Simulation summary

We ran r2SCAN on ZrTaCr (space group Imma, #74) (remark: metallic, and in good metals electrons carry most of the heat) and found that its bulk over shear modulus is 2.81, its longitudinal sound speed is 4.30 km/s, its transverse sound speed is 2.11 km/s, its mean sound speed is 2.37 km/s, its Debye temperature is 268 K and its minimum lattice thermal conductivity is 0.68 W/(m K).
When C₆H₁₆N₂O₁₀Te₂V₂ (space group P1̄, #2) is calculated with r2SCAN+rVV10, the bulk over shear modulus is 1.86, the longitudinal sound speed is 4.26 km/s, the transverse sound speed is 2.38 km/s, the mean sound speed is 2.65 km/s, the Debye temperature is 369 K and the minimum lattice thermal conductivity is 1.1 W/(m K).
We ran r2SCAN on Cs2PtC2 (space group P-3m1) and found that its bulk over shear modulus is 2.41, its longitudinal sound speed is 3.25 km/s, its transverse sound speed is 1.68 km/s, its mean sound speed is 1.88 km/s, its Debye temperature is 182 K and its minimum lattice thermal conductivity is 0.39 W/(m K).
When Y₂MoO₃(SeO₃)₃ (space group P1̄, #2) is calculated with r2SCAN, the bulk over shear modulus is 1.96, the longitudinal sound speed is 5.30 km/s, the transverse sound speed is 2.92 km/s, the mean sound speed is 3.25 km/s, the Debye temperature is 410 K and the minimum lattice thermal conductivity is 1.1 W/(m K).
When SrAu₂ZnGa₂ (space group P3̄m1, #164) is calculated with r2SCAN (remark: metallic, and in good metals electrons carry most of the heat), the bulk over shear modulus is 2.96, the longitudinal sound speed is 3.45 km/s, the transverse sound speed is 1.66 km/s, the mean sound speed is 1.87 km/s, the Debye temperature is 203 K and the minimum lattice thermal conductivity is 0.50 W/(m K).
When C₁₈H₁₆O₄S₂ (space group P1̄, #2) is calculated with r2SCAN+rVV10, the bulk over shear modulus is 2.29, the longitudinal sound speed is 3.69 km/s, the transverse sound speed is 1.94 km/s, the mean sound speed is 2.17 km/s, the Debye temperature is 307 K and the minimum lattice thermal conductivity is 0.95 W/(m K).
We ran r2SCAN on PbYCuS3 (space group Pnma) and found that its bulk over shear modulus is 1.93, its longitudinal sound speed is 4.16 km/s, its transverse sound speed is 2.30 km/s, its mean sound speed is 2.57 km/s, its Debye temperature is 273 K and its minimum lattice thermal conductivity is 0.63 W/(m K).
When KNiAl₂(PO₄)₃·2H₂O (space group C2/c, #15) is calculated with r2SCAN+U, the bulk over shear modulus is 2.08, the longitudinal sound speed is 6.94 km/s, the transverse sound speed is 3.76 km/s, the mean sound speed is 4.19 km/s, the Debye temperature is 563 K and the minimum lattice thermal conductivity is 1.6 W/(m K).
When Ni₆IrZn (space group P4/mmm, #123) is calculated with r2SCAN (remark: metallic, and in good metals electrons carry most of the heat), the bulk over shear modulus is 2.13, the longitudinal sound speed is 5.57 km/s, the transverse sound speed is 2.99 km/s, the mean sound speed is 3.34 km/s, the Debye temperature is 443 K and the minimum lattice thermal conductivity is 1.3 W/(m K).
When AgAl₆ (space group R3̄m, #166) is calculated with r2SCAN (remark: metallic, and in good metals electrons carry most of the heat), the bulk over shear modulus is 2.32, the longitudinal sound speed is 6.18 km/s, the transverse sound speed is 3.23 km/s, the mean sound speed is 3.62 km/s, the Debye temperature is 426 K and the minimum lattice thermal conductivity is 1.1 W/(m K).
We ran r2SCAN+rVV10 on BaTa2S6 (space group C2/m) and found that its bulk over shear modulus is 2.41, its longitudinal sound speed is 3.71 km/s, its transverse sound speed is 1.91 km/s, its mean sound speed is 2.14 km/s, its Debye temperature is 214 K and its minimum lattice thermal conductivity is 0.47 W/(m K).
We ran r2SCAN+rVV10 on La₈Sn₃Sb₃ (space group C2, #5) (remark: metallic, and in good metals electrons carry most of the heat) and found that its bulk over shear modulus is 1.87, its longitudinal sound speed is 3.70 km/s, its transverse sound speed is 2.07 km/s, its mean sound speed is 2.30 km/s, its Debye temperature is 214 K and its minimum lattice thermal conductivity is 0.42 W/(m K).
When Sc2Pt2Ga3Si (space group Cm) is calculated with r2SCAN (remark: metallic, and in good metals electrons carry most of the heat), the bulk over shear modulus is 1.98, the longitudinal sound speed is 5.06 km/s, the transverse sound speed is 2.78 km/s, the mean sound speed is 3.09 km/s, the Debye temperature is 362 K and the minimum lattice thermal conductivity is 0.91 W/(m K).
When Ba₄InP₄ (space group P4₂/nmc, #137) is calculated with r2SCAN+rVV10 (remark: metallic, and in good metals electrons carry most of the heat), the bulk over shear modulus is 2.58, the longitudinal sound speed is 3.83 km/s, the transverse sound speed is 1.94 km/s, the mean sound speed is 2.17 km/s, the Debye temperature is 202 K and the minimum lattice thermal conductivity is 0.42 W/(m K).
We ran r2SCAN on Mn₂IrGa (space group P4/mmm, #123) (remark: metallic, and in good metals electrons carry most of the heat) and found that its bulk over shear modulus is 2.16, its longitudinal sound speed is 4.79 km/s, its transverse sound speed is 2.56 km/s, its mean sound speed is 2.86 km/s, its Debye temperature is 354 K and its minimum lattice thermal conductivity is 0.95 W/(m K).
When Rb₂KMoF₆ (space group Fm3̄m, #225) is calculated with r2SCAN+U, the bulk over shear modulus is 2.68, the longitudinal sound speed is 3.98 km/s, the transverse sound speed is 1.99 km/s, the mean sound speed is 2.23 km/s, the Debye temperature is 250 K and the minimum lattice thermal conductivity is 0.63 W/(m K).
When Ni₃Rh₄Ir₂ (space group C2/m, #12) is calculated with r2SCAN (remark: metallic, and in good metals electrons carry most of the heat), the bulk over shear modulus is 1.98, the longitudinal sound speed is 5.62 km/s, the transverse sound speed is 3.09 km/s, the mean sound speed is 3.44 km/s, the Debye temperature is 437 K and the minimum lattice thermal conductivity is 1.2 W/(m K).
We ran r2SCAN+U on InVF4 (space group C2/c) and found that its bulk over shear modulus is 1.55, its longitudinal sound speed is 3.75 km/s, its transverse sound speed is 2.21 km/s, its mean sound speed is 2.45 km/s, its Debye temperature is 297 K and its minimum lattice thermal conductivity is 0.75 W/(m K).
When BaSrAuSi₃ (space group Fmmm, #69) is calculated with r2SCAN (remark: metallic, and in good metals electrons carry most of the heat), the bulk over shear modulus is 1.40, the longitudinal sound speed is 4.81 km/s, the transverse sound speed is 2.91 km/s, the mean sound speed is 3.21 km/s, the Debye temperature is 327 K and the minimum lattice thermal conductivity is 0.69 W/(m K).
We ran r2SCAN on Tm₂Ru₂O₇ (space group Fd3̄m, #227) and found that its bulk over shear modulus is 2.15, its longitudinal sound speed is 6.43 km/s, its transverse sound speed is 3.44 km/s, its mean sound speed is 3.85 km/s, its Debye temperature is 507 K and its minimum lattice thermal conductivity is 1.5 W/(m K).
When TiPd₄Al (space group C2/m, #12) is calculated with r2SCAN (remark: metallic, and in good metals electrons carry most of the heat), the bulk over shear modulus is 4.14, the longitudinal sound speed is 4.91 km/s, the transverse sound speed is 2.10 km/s, the mean sound speed is 2.37 km/s, the Debye temperature is 287 K and the minimum lattice thermal conductivity is 0.84 W/(m K).
When KHoW2O8 (space group C2/c) is calculated with r2SCAN, the bulk over shear modulus is 2.32, the longitudinal sound speed is 4.74 km/s, the transverse sound speed is 2.48 km/s, the mean sound speed is 2.78 km/s, the Debye temperature is 351 K and the minimum lattice thermal conductivity is 0.98 W/(m K).
We ran r2SCAN+rVV10 on SrCa₂Sn₃Te₆ (space group C2/m, #12) and found that its bulk over shear modulus is 1.68, its longitudinal sound speed is 3.75 km/s, its transverse sound speed is 2.16 km/s, its mean sound speed is 2.40 km/s, its Debye temperature is 222 K and its minimum lattice thermal conductivity is 0.43 W/(m K).
When Hf₃Pd₃Sb₄ (space group I4̄3d, #220) is calculated with r2SCAN, the bulk over shear modulus is 2.57, the longitudinal sound speed is 4.25 km/s, the transverse sound speed is 2.15 km/s, the mean sound speed is 2.41 km/s, the Debye temperature is 262 K and the minimum lattice thermal conductivity is 0.63 W/(m K).